Simulation summary

Q: What does DFT (r2SCAN) give for ScFe (Pm-3m, cubic)?
A: The volumetric mass density is 4.92 g/cm³, the cohesive energy (E_coh) is 4.23 eV per atom and the total DOS at the Fermi energy is 1.454 per eV per atom.

Task: estimate the r2SCAN+rVV10 result for KNb7Bi2 (P4/nmm, tetragonal).
Answer: volumetric mass density 7.20 g/cm³, ΔE vs. competing phases 56 meV per atom, cohesive energy (E_coh) 5.41 eV per atom and total DOS at the Fermi energy 0.70 per eV per atom

Task: estimate the DFT (r2SCAN) result for Ba4GeO3 (P21/m, monoclinic).
Answer: volumetric mass density 5.69 g/cm³, ΔE vs. competing phases 63 meV per atom, cohesive energy (E_coh) 4.76 eV per atom and total DOS at the Fermi energy 0.05 per eV per atom

Task: estimate the r2SCAN+rVV10 result for Y6Zr3O13Cl2F2 (R-3m, rhombohedral).
Answer: volumetric mass density 5.20 g/cm³, ΔE vs. competing phases 92 meV per atom and cohesive energy (E_coh) 7.08 eV per atom

Q: What does DFT (r2SCAN) give for Mo3SiB2 (I-4m2, tetragonal)?
A: The volumetric mass density is 8.13 g/cm³, the cohesive energy (E_coh) is 6.13 eV per atom and the total DOS at the Fermi energy is 0.374 per eV per atom.

Q: What does DFT (r2SCAN) give for Sr3Y8PdF32 (Cm, monoclinic)?
A: The volumetric mass density is 4.66 g/cm³, the ΔE vs. competing phases is 55 meV per atom and the cohesive energy (E_coh) is 5.79 eV per atom.

Task: estimate the DFT (r2SCAN) result for LiTlO (Pnma).
Answer: volumetric mass density 7.49 g/cm³, ΔE vs. competing phases 75 meV per atom and cohesive energy (E_coh) 3.41 eV per atom

Task: estimate the DFT (r2SCAN) result for KBa3Al5SiO12Te (P2).
Answer: volumetric mass density 3.57 g/cm³, ΔE vs. competing phases 18 meV per atom and cohesive energy (E_coh) 5.99 eV per atom